Relaxed structures from a DFT study of Sb substituting for Si at the coincidence interface of Pnma NiSi(010) with two sheets of graphene

They can include metastable forms and reference structures, such as a clean host or a free molecule. Learned potentials proposed many of the starting structures, and made any amorphous part.

A periodic cell (Ni48SbSi47), relaxed in r2SCAN+rVV10:
96
Lattice="10.1996 0 0 0 10.0119 0 0 0 11.1134" pbc="T T T"
Si 0.909 4.196 0.447
Si 0.909 7.486 0.447
Sb 0.949 0.835 0.518
Si 6.009 0.835 0.465
Si 6.007 4.178 0.461
Si 6.008 7.504 0.461
Ni 2.516 5.841 1.048
Ni 7.601 5.841 1.042
Ni 7.597 2.507 1.057
Ni 2.581 2.612 1.08
Ni 2.581 9.071 1.079
Ni 7.597 9.176 1.057
Ni 5.072 2.506 1.733
Ni 5.069 5.84 1.734
Ni 10.155 5.84 1.732
Ni 5.073 9.174 1.733
Ni 10.106 2.621 1.79
Ni 10.107 9.06 1.789
Si 3.48 0.835 2.313
Si 8.544 0.835 2.334
Si 8.528 4.2 2.334
Si 8.527 7.482 2.334
Si 3.482 4.214 2.355
Si 3.482 7.468 2.355
Si 1.637 2.531 3.264
Si 6.737 2.504 3.258
Si 1.638 5.84 3.25
Si 6.738 5.84 3.252
Si 1.637 9.15 3.264
Si 6.737 9.177 3.258
Ni 0.037 0.835 3.825
Ni 5.143 0.836 3.831
Ni 0.032 4.195 3.838
Ni 5.154 4.179 3.838
Ni 0.032 7.488 3.838
Ni 5.154 7.503 3.838
Ni 2.584 0.834 4.496
Ni 7.691 0.834 4.519
Ni 2.596 4.183 4.527
Ni 7.688 4.174 4.519
Ni 2.596 7.498 4.527
Ni 7.688 7.506 4.52
Si 4.194 2.504 5.085
Si 9.289 2.508 5.088
Si 4.192 5.841 5.105
Si 9.284 5.84 5.109
Si 4.194 9.177 5.084
Si 9.289 9.174 5.088
Si 0.911 0.835 6.017
Si 6.009 0.835 6.024
Si 0.905 4.179 6.023
Si 6.009 4.176 6.028
Si 0.905 7.502 6.023
Si 6.009 7.505 6.028
Ni 2.509 2.514 6.58
Ni 7.605 2.509 6.598
Ni 2.506 5.842 6.608
Ni 7.604 5.841 6.602
Ni 2.509 9.169 6.579
Ni 7.605 9.174 6.598
Ni 5.063 2.508 7.282
Ni 10.153 2.504 7.277
Ni 5.05 5.84 7.289
Ni 10.159 5.84 7.296
Ni 5.063 9.173 7.281
Ni 10.153 9.176 7.277
Si 3.487 0.835 7.81
Si 8.537 0.835 7.846
Si 3.459 4.172 7.864
Si 8.56 4.174 7.863
Si 3.459 7.51 7.864
Si 8.56 7.508 7.863
Si 1.649 2.504 8.759
Si 6.739 2.515 8.796
Si 1.642 5.841 8.801
Si 6.732 5.84 8.777
Si 1.649 9.177 8.759
Si 6.738 9.166 8.796
Ni 0.003 0.836 9.324
Ni 5.158 0.836 9.373
Ni 0.045 4.168 9.371
Ni 5.141 4.181 9.372
Ni 0.045 7.515 9.371
Ni 5.142 7.501 9.372
Ni 2.681 0.833 9.958
Ni 7.681 0.834 10.059
Ni 2.596 4.168 10.058
Ni 7.677 4.202 10.058
Ni 2.597 7.513 10.058
Ni 7.677 7.479 10.058
Si 4.218 2.517 10.638
Si 9.215 2.549 10.606
Si 4.191 5.84 10.645
Si 9.292 5.841 10.643
Si 9.215 9.132 10.606
Si 4.218 9.164 10.638

A periodic cell (C84Ni65SbSi64), relaxed in r2SCAN+rVV10 with the first 58 atoms held:
214
Lattice="5.0979 5.5565 0 -10.1958 11.1131 0 0.3987 -1.5391 21.9629" pbc="T T T"
C 0.135 -0.316 16.065
C -0.919 0.656 16.063
C 1.834 1.535 16.065
C -0.594 2.065 16.065
C 0.781 2.507 16.068
C -3.021 2.595 16.069
C -1.647 3.036 16.068
C 3.533 3.387 16.069
C 1.106 3.917 16.067
C -1.322 4.446 16.077
C 2.48 4.359 16.07
C 0.053 4.889 16.073
C -3.749 4.976 16.093
C -2.375 5.417 16.093
C 2.805 5.77 16.07
C -4.802 5.947 16.101
C 0.378 6.3 16.075
C 1.752 6.742 16.068
C -2.049 6.828 16.102
C -0.675 7.27 16.094
C -4.477 7.357 16.11
C -3.103 7.799 16.105
C -6.905 7.886 16.104
C -5.531 8.328 16.111
C -0.35 8.68 16.095
C -7.959 8.858 16.09
C 1.024 9.122 16.084
C -2.778 9.209 16.11
C -5.206 9.739 16.106
C -1.403 9.651 16.106
C -3.831 10.181 16.111
C -7.634 10.268 16.077
C -6.26 10.71 16.086
C -1.078 11.061 16.106
C -8.687 11.239 16.065
C -3.506 11.59 16.111
C -2.132 12.033 16.112
C -5.935 12.12 16.08
C -4.56 12.562 16.097
C -6.988 13.09 16.068
C -4.235 13.972 16.084
C -5.289 14.943 16.072
Si -0.189 -0.457 19.531
Si -2.741 3.088 19.543
Si 2.358 3.109 19.535
Si -5.304 5.098 19.546
Si -0.199 5.089 19.543
Si -2.754 8.647 19.548
Si -7.851 8.66 19.534
Si -5.306 10.656 19.54
Ni 0.627 1.664 19.604
Ni -1.927 6.532 19.612
Ni 3.173 6.527 19.611
Ni -4.482 7.213 19.619
Ni 0.625 7.204 19.621
Ni -7.029 12.102 19.615
Ni -1.935 12.096 19.614
Ni -4.481 12.772 19.607
Si -0.613 1.012 0.847
Si -3.164 4.691 0.837
Si -5.727 6.566 0.828
Si -0.613 6.555 0.844
Si -8.278 10.277 0.842
Si -3.18 10.252 0.829
Si -5.729 12.137 0.832
Ni -2.296 2.508 0.873
Ni 0.254 3.208 0.88
Si 1.934 4.72 0.852
Ni -7.409 8.077 0.872
Ni -2.302 8.059 0.859
Ni 0.252 8.747 0.869
Ni -4.86 8.756 0.864
Ni -7.405 13.64 0.88
Ni -4.856 14.327 0.867
Si 1.195 1.941 2.535
Si -1.344 3.783 2.525
Ni -4.769 5.282 2.494
Ni 0.34 5.292 2.528
Ni -2.215 5.964 2.505
Ni 2.898 5.984 2.536
Si -3.911 7.456 2.486
Si 1.208 7.473 2.518
Si -1.359 9.343 2.495
Si -6.466 9.374 2.5
Ni -9.861 10.871 2.529
Ni -4.775 10.865 2.5
Ni -2.229 11.531 2.488
Ni -7.318 11.551 2.514
Si -3.917 13.047 2.507
Si -6.449 14.922 2.523
Si -5.737 6.56 4.14
Ni -7.415 8.085 4.129
Ni -2.326 8.051 4.129
Ni -4.868 8.745 4.126
Ni 0.237 8.747 4.15
Si -3.184 10.234 4.126
Si -0.607 1.012 4.222
Ni -2.294 2.516 4.188
Ni 0.255 3.209 4.195
Si -3.171 4.69 4.161
Si 1.945 4.728 4.21
Si -0.628 6.564 4.17
Si -8.276 10.295 4.195
Si -5.72 12.151 4.164
Ni -7.396 13.659 4.185
Ni -4.854 14.338 4.172
Ni -2.252 11.51 5.749
Ni -4.791 5.262 5.784
Ni 0.326 5.301 5.819
Ni -2.247 5.969 5.81
Si -3.944 7.46 5.808
Si 1.208 7.511 5.842
Si -1.392 9.312 5.804
Si -6.429 9.369 5.782
Ni -4.763 10.864 5.793
Ni -7.29 11.573 5.835
Si -3.898 13.067 5.838
Si 1.222 1.972 5.895
Si -1.373 3.797 5.873
Si 3.789 3.791 5.892
Ni 2.881 6.006 5.893
Ni -9.854 10.888 5.897
Si -5.869 6.471 7.395
Si -0.633 6.592 7.444
Ni -2.384 8.043 7.437
Ni -7.391 8.119 7.377
Ni 0.207 8.78 7.431
Si -3.195 10.199 7.415
Si -0.619 1.119 7.534
Ni 2.841 2.547 7.534
Ni 0.214 3.241 7.515
Si 1.914 4.696 7.523
Ni -4.882 8.675 7.505
Si -8.194 10.253 7.492
Si -5.663 12.131 7.496
Ni -4.786 14.32 7.533
Ni -2.348 2.631 7.59
Si -3.266 4.838 7.591
Ni 0.431 -0.198 8.949
Ni -5.097 5.17 9.02
Ni 0.353 5.342 9.023
Ni 2.864 6.071 8.989
Si -1.435 4.034 9.108
Si 3.759 4.044 9.125
Ni -2.134 6.215 9.126
Ni -4.601 10.882 9.07
Ni -7.21 11.443 9.063
Si -4.08 7.255 9.152
Si 1.089 7.477 9.188
Si -6.381 9.421 9.22
Si -3.511 12.961 9.25
Si -1.129 8.512 9.396
Ni -6.35 7.238 9.523
Si -2.27 10.73 9.61
Ni -5.659 13.178 9.583
Sb 1.268 2.09 9.651
C -1.915 1.613 12.746
C -2.643 3.994 12.745
C 2.858 5.759 12.747
C 0.43 6.288 12.749
C 0.755 7.698 12.749
C 2.13 8.141 12.744
C -5.556 13.52 12.741
C 0.188 -0.327 12.758
C 0.512 1.082 12.782
C 1.888 1.525 12.792
C -0.54 2.055 12.768
C 2.212 2.937 12.785
C 3.586 3.379 12.76
C -0.216 3.465 12.768
C 1.159 3.908 12.774
C -1.268 4.436 12.753
C 3.911 4.788 12.753
C -3.695 4.965 12.751
C 1.483 5.317 12.752
C -0.944 5.846 12.752
C -3.371 6.375 12.76
C -1.996 6.816 12.758
C -5.797 6.904 12.774
C -4.423 7.346 12.77
C -6.851 7.876 12.769
C -1.672 8.227 12.769
C -0.297 8.669 12.762
C -4.099 8.756 12.771
C -2.725 9.197 12.78
C -6.526 9.286 12.763
C -5.151 9.728 12.765
C -8.954 9.815 12.753
C 0.028 10.079 12.762
C -7.579 10.257 12.759
C -2.4 10.608 12.781
C -4.827 11.138 12.762
C -1.024 11.051 12.78
C -3.454 11.581 12.777
C -7.256 11.666 12.767
C -5.88 12.108 12.751
C -3.128 12.99 12.768
C -4.18 13.962 12.751
Si 1.61 0.405 21.149
Si -0.927 2.233 21.145
Si -3.486 5.941 21.14
Si 1.619 5.941 21.147
Si -6.044 7.804 21.145
Si -0.934 7.796 21.143
Si -3.491 11.512 21.143
Si -6.034 13.362 21.146
Ni -4.371 3.761 21.15
Ni 0.732 3.762 21.154
Ni -1.819 4.418 21.157
Ni 3.285 4.428 21.154
Ni -9.47 9.331 21.151
Ni -4.381 9.327 21.151
Ni -6.926 9.99 21.151
Ni -1.83 9.983 21.154

A periodic cell (C84Ni65SbSi64), relaxed in r2SCAN+rVV10 with the first 58 atoms held:
214
Lattice="5.0979 5.5565 0 -10.1958 11.1131 0 0.3987 -1.5391 21.9629" pbc="T T T"
C 0.135 -0.316 16.065
C -0.919 0.656 16.063
C 1.834 1.535 16.065
C -0.594 2.065 16.065
C 0.781 2.507 16.068
C -3.021 2.595 16.069
C -1.647 3.036 16.068
C 3.533 3.387 16.069
C 1.106 3.917 16.067
C -1.322 4.446 16.077
C 2.48 4.359 16.07
C 0.053 4.889 16.073
C -3.749 4.976 16.093
C -2.375 5.417 16.093
C 2.805 5.77 16.07
C -4.802 5.947 16.101
C 0.378 6.3 16.075
C 1.752 6.742 16.068
C -2.049 6.828 16.102
C -0.675 7.27 16.094
C -4.477 7.357 16.11
C -3.103 7.799 16.105
C -6.905 7.886 16.104
C -5.531 8.328 16.111
C -0.35 8.68 16.095
C -7.959 8.858 16.09
C 1.024 9.122 16.084
C -2.778 9.209 16.11
C -5.206 9.739 16.106
C -1.403 9.651 16.106
C -3.831 10.181 16.111
C -7.634 10.268 16.077
C -6.26 10.71 16.086
C -1.078 11.061 16.106
C -8.687 11.239 16.065
C -3.506 11.59 16.111
C -2.132 12.033 16.112
C -5.935 12.12 16.08
C -4.56 12.562 16.097
C -6.988 13.09 16.068
C -4.235 13.972 16.084
C -5.289 14.943 16.072
Si -0.189 -0.457 19.531
Si -2.741 3.088 19.543
Si 2.358 3.109 19.535
Si -5.304 5.098 19.546
Si -0.199 5.089 19.543
Si -2.754 8.647 19.548
Si -7.851 8.66 19.534
Si -5.306 10.656 19.54
Ni 0.627 1.664 19.604
Ni -1.927 6.532 19.612
Ni 3.173 6.527 19.611
Ni -4.482 7.213 19.619
Ni 0.625 7.204 19.621
Ni -7.029 12.102 19.615
Ni -1.935 12.096 19.614
Ni -4.481 12.772 19.607
Si -0.612 1.012 0.849
Si -3.171 4.693 0.835
Si 1.932 4.71 0.848
Si -5.725 6.562 0.833
Si -0.618 6.556 0.842
Si -8.273 10.273 0.844
Si -3.176 10.252 0.83
Si -5.726 12.131 0.833
Ni -2.299 2.507 0.877
Ni 0.252 3.204 0.879
Ni -7.406 8.073 0.871
Ni -2.305 8.06 0.864
Ni 0.247 8.747 0.871
Ni -4.858 8.754 0.863
Ni -7.402 13.633 0.876
Ni -4.852 14.322 0.87
Si 1.202 1.935 2.53
Si -1.348 3.789 2.519
Ni -4.769 5.282 2.504
Ni 0.336 5.291 2.524
Ni -2.219 5.966 2.502
Ni 2.89 5.976 2.526
Si -3.913 7.459 2.496
Si 1.196 7.469 2.517
Si -1.359 9.336 2.507
Si -6.458 9.362 2.504
Ni -9.858 10.863 2.525
Ni -4.77 10.857 2.499
Ni -7.312 11.545 2.519
Ni -2.225 11.526 2.5
Si -3.908 13.038 2.507
Si -6.45 14.912 2.521
Ni -2.328 8.048 4.148
Ni -7.409 8.082 4.141
Ni -4.865 8.741 4.145
Si -3.191 10.236 4.142
Si -0.61 1.014 4.196
Ni -2.301 2.511 4.163
Ni 0.25 3.202 4.187
Si -3.172 4.694 4.17
Si 1.939 4.711 4.196
Si -5.732 6.552 4.157
Si -0.639 6.551 4.179
Ni 0.237 8.743 4.158
Si -8.264 10.284 4.191
Si -5.709 12.14 4.17
Ni -7.394 13.648 4.192
Ni -4.849 14.327 4.159
Ni -4.786 5.261 5.812
Ni 0.326 5.277 5.819
Ni -2.247 5.953 5.837
Si -3.947 7.458 5.836
Si 1.203 7.491 5.83
Si -1.39 9.32 5.811
Si -6.423 9.374 5.795
Ni -4.763 10.87 5.83
Ni -2.259 11.518 5.76
Ni -7.287 11.571 5.844
Si -3.903 13.077 5.847
Si 1.222 1.955 5.881
Si -1.379 3.779 5.867
Si 3.79 3.782 5.881
Ni 2.883 5.99 5.851
Ni -9.853 10.872 5.851
Si -5.881 6.47 7.404
Si -0.639 6.564 7.443
Ni -2.372 8.04 7.442
Ni -7.396 8.141 7.382
Ni 0.204 8.761 7.433
Si -3.176 10.198 7.444
Si -0.646 1.049 7.513
Ni -2.367 2.563 7.518
Ni 0.247 3.188 7.507
Si 1.921 4.708 7.505
Ni -4.88 8.689 7.55
Si -8.228 10.279 7.508
Si -5.664 12.142 7.522
Ni -4.803 14.335 7.524
Ni 2.838 2.552 7.57
Si -3.193 4.748 7.6
Ni 0.396 -0.229 9.025
Ni -5.01 5.193 9
Ni 0.379 5.335 8.999
Ni 2.844 6.078 9.025
Si 1.196 1.863 9.139
Ni -2.121 6.149 9.104
Si -4.008 7.263 9.135
Ni -4.592 10.916 9.094
Ni -7.261 11.532 9.079
Si 3.688 4.034 9.175
Si 1.036 7.453 9.197
Si -6.417 9.487 9.202
Si -3.461 12.992 9.278
Si -1.142 8.537 9.398
Ni -6.281 7.294 9.499
Sb -1.368 3.673 9.618
Si -2.197 10.776 9.58
Ni -5.603 13.21 9.592
C 0.162 -0.324 12.714
C 0.487 1.085 12.733
C 1.861 1.528 12.721
C 2.185 2.938 12.726
C 3.559 3.381 12.71
C 3.885 4.79 12.722
C 2.832 5.762 12.743
C -6.552 9.288 12.742
C -8.98 9.817 12.711
C -7.605 10.259 12.719
C -4.853 11.14 12.739
C -7.282 11.669 12.71
C -5.907 12.11 12.708
C -3.154 12.992 12.75
C -5.582 13.522 12.696
C -4.205 13.964 12.718
C -1.941 1.615 12.767
C -0.565 2.056 12.767
C -0.24 3.467 12.791
C 1.133 3.909 12.758
C -2.669 3.996 12.809
C -1.294 4.439 12.816
C -3.721 4.967 12.797
C 1.457 5.319 12.759
C -0.969 5.848 12.8
C 0.405 6.29 12.782
C -3.397 6.377 12.794
C -2.022 6.819 12.796
C -5.823 6.906 12.779
C -4.449 7.348 12.783
C 0.73 7.7 12.789
C -6.876 7.878 12.759
C 2.104 8.143 12.792
C -1.698 8.229 12.795
C -0.323 8.671 12.796
C -4.125 8.758 12.774
C -2.751 9.2 12.789
C -5.177 9.73 12.751
C 0.002 10.081 12.793
C -2.426 10.611 12.783
C -1.05 11.053 12.792
C -3.48 11.583 12.764
Si 1.611 0.403 21.147
Si -0.928 2.231 21.146
Ni -4.373 3.76 21.15
Si -3.485 5.941 21.14
Si 1.618 5.941 21.148
Si -6.043 7.803 21.144
Si -0.936 7.794 21.145
Ni -4.38 9.326 21.15
Si -3.49 11.51 21.142
Si -6.032 13.36 21.147
Ni 0.73 3.761 21.153
Ni -1.821 4.418 21.155
Ni 3.285 4.427 21.16
Ni -9.47 9.33 21.153
Ni -6.925 9.987 21.151
Ni -1.827 9.981 21.153

A periodic cell (C84Ni65SbSi64), relaxed in r2SCAN+rVV10 with the first 58 atoms held:
214
Lattice="5.0979 5.5565 0 -10.1958 11.1131 0 0.3987 -1.5391 21.9629" pbc="T T T"
C 0.135 -0.316 16.065
C -0.919 0.656 16.063
C 1.834 1.535 16.065
C -0.594 2.065 16.065
C 0.781 2.507 16.068
C -3.021 2.595 16.069
C -1.647 3.036 16.068
C 3.533 3.387 16.069
C 1.106 3.917 16.067
C -1.322 4.446 16.077
C 2.48 4.359 16.07
C 0.053 4.889 16.073
C -3.749 4.976 16.093
C -2.375 5.417 16.093
C 2.805 5.77 16.07
C -4.802 5.947 16.101
C 0.378 6.3 16.075
C 1.752 6.742 16.068
C -2.049 6.828 16.102
C -0.675 7.27 16.094
C -4.477 7.357 16.11
C -3.103 7.799 16.105
C -6.905 7.886 16.104
C -5.531 8.328 16.111
C -0.35 8.68 16.095
C -7.959 8.858 16.09
C 1.024 9.122 16.084
C -2.778 9.209 16.11
C -5.206 9.739 16.106
C -1.403 9.651 16.106
C -3.831 10.181 16.111
C -7.634 10.268 16.077
C -6.26 10.71 16.086
C -1.078 11.061 16.106
C -8.687 11.239 16.065
C -3.506 11.59 16.111
C -2.132 12.033 16.112
C -5.935 12.12 16.08
C -4.56 12.562 16.097
C -6.988 13.09 16.068
C -4.235 13.972 16.084
C -5.289 14.943 16.072
Si -0.189 -0.457 19.531
Si -2.741 3.088 19.543
Si 2.358 3.109 19.535
Si -5.304 5.098 19.546
Si -0.199 5.089 19.543
Si -2.754 8.647 19.548
Si -7.851 8.66 19.534
Si -5.306 10.656 19.54
Ni 0.627 1.664 19.604
Ni -1.927 6.532 19.612
Ni 3.173 6.527 19.611
Ni -4.482 7.213 19.619
Ni 0.625 7.204 19.621
Ni -7.029 12.102 19.615
Ni -1.935 12.096 19.614
Ni -4.481 12.772 19.607
Si -0.617 1.014 0.845
Si -3.169 4.692 0.838
Si 1.926 4.716 0.848
Si -5.726 6.56 0.833
Si -0.618 6.552 0.845
Si -8.272 10.271 0.838
Si -3.172 10.252 0.831
Si -5.725 12.134 0.828
Ni -2.303 2.508 0.875
Ni 0.248 3.207 0.88
Ni -7.404 8.072 0.871
Ni -2.303 8.058 0.861
Ni 0.248 8.745 0.865
Ni -4.854 8.752 0.861
Ni -7.403 13.636 0.871
Ni -4.852 14.322 0.863
Si 1.198 1.935 2.523
Si -1.354 3.783 2.526
Ni -4.77 5.279 2.502
Ni 0.332 5.29 2.532
Ni -2.221 5.96 2.51
Ni 2.886 5.982 2.526
Si -3.91 7.457 2.493
Si 1.193 7.473 2.518
Si -1.359 9.332 2.505
Si -6.453 9.364 2.497
Ni -9.86 10.866 2.516
Ni -4.767 10.856 2.493
Ni -7.311 11.547 2.507
Ni -2.222 11.522 2.507
Si -3.906 13.038 2.5
Si -6.45 14.918 2.509
Ni -2.329 8.047 4.15
Ni -7.405 8.084 4.127
Ni -4.862 8.735 4.146
Si -3.189 10.225 4.138
Ni -4.849 14.331 4.147
Si -0.617 1.016 4.188
Ni -2.309 2.512 4.184
Ni 0.25 3.201 4.186
Si -3.187 4.693 4.176
Si 1.944 4.711 4.192
Si -5.725 6.55 4.159
Si -0.638 6.556 4.179
Ni 0.228 8.741 4.163
Si -8.261 10.281 4.172
Si -5.706 12.144 4.155
Ni -7.392 13.649 4.171
Ni -2.262 11.517 5.737
Ni -4.798 5.252 5.828
Ni 0.329 5.277 5.81
Ni -2.253 5.952 5.837
Si -3.932 7.467 5.848
Si 1.191 7.487 5.844
Si -1.391 9.294 5.842
Si -6.425 9.387 5.775
Ni -9.854 10.869 5.827
Ni -4.761 10.874 5.819
Ni -7.286 11.574 5.817
Si -3.903 13.078 5.833
Si 1.228 1.95 5.858
Si -1.369 3.783 5.86
Si 3.788 3.78 5.867
Ni 2.883 5.989 5.859
Si -5.894 6.512 7.371
Ni -7.403 8.17 7.358
Si -3.179 10.202 7.425
Si -0.603 1.03 7.508
Ni 2.829 2.546 7.543
Ni -2.314 2.557 7.537
Ni 0.254 3.183 7.505
Si 1.923 4.698 7.506
Si -0.64 6.534 7.465
Ni -2.38 8.021 7.492
Ni -4.89 8.714 7.536
Ni 0.2 8.721 7.471
Si -8.237 10.309 7.494
Si -5.675 12.154 7.498
Ni -4.798 14.344 7.511
Si -3.245 4.727 7.579
Ni -5.055 5.235 8.975
Ni 0.364 5.266 9.021
Ni 2.916 6.03 9.012
Ni 0.408 -0.228 9.05
Si -1.375 3.871 9.145
Ni -2.169 6.029 9.082
Si -4.029 7.248 9.106
Si 1.185 7.377 9.108
Ni -4.606 10.958 9.075
Ni -7.276 11.563 9.071
Si 1.181 1.889 9.168
Si 3.701 4.003 9.165
Si -6.423 9.538 9.194
Si -3.476 13.107 9.276
Ni -6.282 7.364 9.47
Si -2.275 10.942 9.525
Ni -5.611 13.203 9.587
Sb -1.124 8.484 9.794
C 0.164 -0.357 12.69
C 0.488 1.053 12.695
C 1.863 1.495 12.695
C -1.939 1.582 12.722
C -0.565 2.024 12.709
C 2.187 2.905 12.694
C 3.561 3.349 12.69
C -0.24 3.434 12.725
C 1.134 3.877 12.71
C 3.886 4.758 12.694
C 1.458 5.287 12.725
C 2.834 5.729 12.709
C -8.978 9.785 12.703
C -7.603 10.227 12.717
C -7.28 11.636 12.702
C -5.905 12.078 12.709
C -5.58 13.489 12.691
C -4.204 13.932 12.718
C -2.667 3.963 12.783
C -1.293 4.406 12.765
C -3.719 4.935 12.815
C -0.968 5.815 12.796
C -3.395 6.344 12.827
C 0.406 6.257 12.776
C -2.021 6.785 12.842
C -5.822 6.874 12.812
C -4.448 7.316 12.823
C 0.732 7.667 12.809
C -6.875 7.846 12.778
C 2.106 8.11 12.768
C -4.124 8.726 12.817
C -6.551 9.256 12.754
C -5.176 9.698 12.775
C 0.004 10.049 12.843
C -2.425 10.579 12.831
C -1.049 11.021 12.837
C -4.851 11.107 12.755
C -3.478 11.551 12.788
C -3.152 12.96 12.764
C -1.698 8.195 12.876
C -0.319 8.639 12.863
C -2.751 9.168 12.855
Si 1.609 0.404 21.147
Si -0.929 2.23 21.146
Si -3.485 5.939 21.138
Si 1.617 5.939 21.145
Si -6.042 7.803 21.144
Si -0.936 7.795 21.143
Ni -6.925 9.988 21.148
Si -3.488 11.508 21.14
Si -6.034 13.363 21.144
Ni -4.371 3.759 21.15
Ni 0.729 3.76 21.152
Ni -1.821 4.417 21.157
Ni 3.284 4.428 21.156
Ni -9.47 9.331 21.152
Ni -4.378 9.325 21.15
Ni -1.826 9.98 21.151

A periodic cell (C84Ni65SbSi64), relaxed in r2SCAN+rVV10 with the first 58 atoms held:
214
Lattice="5.0979 5.5565 0 -10.1958 11.1131 0 0.3987 -1.5391 21.9629" pbc="T T T"
C 0.135 -0.316 16.065
C -0.919 0.656 16.063
C 1.834 1.535 16.065
C -0.594 2.065 16.065
C 0.781 2.507 16.068
C -3.021 2.595 16.069
C -1.647 3.036 16.068
C 3.533 3.387 16.069
C 1.106 3.917 16.067
C -1.322 4.446 16.077
C 2.48 4.359 16.07
C 0.053 4.889 16.073
C -3.749 4.976 16.093
C -2.375 5.417 16.093
C 2.805 5.77 16.07
C -4.802 5.947 16.101
C 0.378 6.3 16.075
C 1.752 6.742 16.068
C -2.049 6.828 16.102
C -0.675 7.27 16.094
C -4.477 7.357 16.11
C -3.103 7.799 16.105
C -6.905 7.886 16.104
C -5.531 8.328 16.111
C -0.35 8.68 16.095
C -7.959 8.858 16.09
C 1.024 9.122 16.084
C -2.778 9.209 16.11
C -5.206 9.739 16.106
C -1.403 9.651 16.106
C -3.831 10.181 16.111
C -7.634 10.268 16.077
C -6.26 10.71 16.086
C -1.078 11.061 16.106
C -8.687 11.239 16.065
C -3.506 11.59 16.111
C -2.132 12.033 16.112
C -5.935 12.12 16.08
C -4.56 12.562 16.097
C -6.988 13.09 16.068
C -4.235 13.972 16.084
C -5.289 14.943 16.072
Si -0.189 -0.457 19.531
Si -2.741 3.088 19.543
Si 2.358 3.109 19.535
Si -5.304 5.098 19.546
Si -0.199 5.089 19.543
Si -2.754 8.647 19.548
Si -7.851 8.66 19.534
Si -5.306 10.656 19.54
Ni 0.627 1.664 19.604
Ni -1.927 6.532 19.612
Ni 3.173 6.527 19.611
Ni -4.482 7.213 19.619
Ni 0.625 7.204 19.621
Ni -7.029 12.102 19.615
Ni -1.935 12.096 19.614
Ni -4.481 12.772 19.607
Si -3.159 4.696 0.842
Si -5.727 6.567 0.826
Si -0.617 6.553 0.844
Si -3.176 10.249 0.827
Si -8.278 10.278 0.844
Si -5.73 12.137 0.831
Si -0.611 1.014 0.85
Ni -2.296 2.51 0.875
Ni 0.253 3.207 0.88
Si 1.932 4.717 0.851
Ni -7.409 8.076 0.867
Ni -2.302 8.058 0.862
Ni 0.254 8.748 0.866
Ni -4.858 8.755 0.862
Ni -7.405 13.639 0.881
Ni -4.856 14.327 0.869
Si 1.197 1.945 2.539
Si -1.341 3.782 2.529
Ni -4.771 5.281 2.487
Ni 0.341 5.291 2.529
Ni -2.21 5.965 2.521
Ni 2.895 5.982 2.532
Si -3.905 7.457 2.49
Si 1.205 7.471 2.513
Si -1.361 9.336 2.501
Si -6.465 9.368 2.496
Ni -9.861 10.871 2.533
Ni -4.773 10.86 2.491
Ni -7.316 11.55 2.518
Ni -2.229 11.527 2.489
Si -3.913 13.04 2.502
Si -6.451 14.919 2.524
Si -5.739 6.552 4.14
Ni -7.415 8.08 4.131
Ni -4.872 8.745 4.122
Ni 0.24 8.744 4.145
Si -3.192 10.236 4.132
Si -0.611 1.021 4.209
Ni -2.298 2.515 4.186
Ni 0.257 3.211 4.21
Si -3.179 4.688 4.16
Si 1.943 4.728 4.21
Si -0.614 6.56 4.187
Ni -2.32 8.052 4.151
Si -8.266 10.282 4.187
Si -5.709 12.143 4.164
Ni -7.393 13.655 4.193
Ni -4.851 14.33 4.161
Ni -4.786 5.264 5.802
Ni 0.337 5.297 5.849
Ni -2.252 5.967 5.799
Si -3.982 7.454 5.798
Si -1.368 9.323 5.797
Si -6.426 9.37 5.782
Ni -4.762 10.862 5.816
Ni -2.255 11.508 5.757
Ni -7.289 11.569 5.826
Si -3.899 13.066 5.84
Si 1.227 1.969 5.898
Si -1.359 3.803 5.865
Si 3.791 3.792 5.885
Ni 2.885 6.005 5.876
Si 1.205 7.524 5.865
Ni -9.851 10.881 5.857
Ni -2.4 8.024 7.349
Si -5.887 6.466 7.406
Si -0.626 6.615 7.441
Ni -7.394 8.137 7.375
Si -3.179 10.187 7.439
Si -0.619 1.064 7.527
Ni -2.307 2.618 7.529
Si 1.932 4.704 7.526
Ni -4.887 8.679 7.533
Ni 0.193 8.781 7.484
Si -8.218 10.274 7.492
Si -5.668 12.133 7.502
Ni -4.793 14.321 7.523
Ni 2.84 2.539 7.554
Ni 0.257 3.213 7.579
Si -3.234 4.811 7.585
Ni 0.424 -0.237 9.019
Ni -5.062 5.184 9.021
Ni 0.368 5.385 9.001
Ni 2.91 6.013 8.999
Si -1.378 4.013 9.122
Ni -2.125 6.204 9.102
Si -4.051 7.26 9.145
Ni -4.614 10.901 9.074
Ni -7.252 11.512 9.072
Si 1.223 1.852 9.169
Si 3.731 4.001 9.162
Si -6.422 9.468 9.204
Si -1.374 8.581 9.309
Si -3.485 13.004 9.262
Ni -6.318 7.28 9.514
Si -2.271 10.805 9.608
Ni -5.617 13.177 9.594
Sb 1.223 7.719 9.675
C 0.145 -0.353 12.707
C 0.47 1.057 12.716
C 1.844 1.499 12.708
C -0.583 2.029 12.744
C 2.168 2.909 12.713
C 3.542 3.353 12.704
C 1.116 3.881 12.738
C 3.868 4.762 12.718
C 2.815 5.733 12.749
C -6.569 9.26 12.744
C -8.997 9.789 12.708
C -7.622 10.231 12.717
C -4.87 11.111 12.743
C -7.299 11.64 12.705
C -5.923 12.082 12.707
C -5.599 13.493 12.694
C -4.222 13.936 12.718
C -1.957 1.586 12.774
C -0.259 3.438 12.756
C -2.685 3.967 12.809
C -1.311 4.41 12.788
C -3.738 4.938 12.805
C 1.44 5.29 12.763
C -0.987 5.819 12.8
C -3.414 6.348 12.798
C 0.387 6.261 12.806
C -2.04 6.79 12.806
C -5.84 6.878 12.786
C -4.466 7.32 12.79
C 0.712 7.671 12.837
C -6.894 7.85 12.763
C 2.089 8.114 12.823
C -1.715 8.2 12.815
C -0.341 8.643 12.832
C -4.142 8.73 12.781
C -2.768 9.171 12.802
C -5.194 9.702 12.755
C -0.015 10.053 12.813
C -2.443 10.582 12.795
C -1.067 11.025 12.805
C -3.497 11.555 12.77
C -3.171 12.964 12.754
Si 1.61 0.405 21.148
Si -0.927 2.233 21.145
Si -3.483 5.941 21.14
Si 1.619 5.939 21.146
Si -6.044 7.805 21.143
Si -0.935 7.795 21.143
Si -3.491 11.511 21.142
Si -6.034 13.361 21.147
Ni -4.37 3.76 21.152
Ni 0.732 3.761 21.153
Ni -1.819 4.418 21.154
Ni 3.286 4.428 21.158
Ni -9.47 9.331 21.153
Ni -4.381 9.327 21.152
Ni -6.927 9.99 21.152
Ni -1.829 9.982 21.152
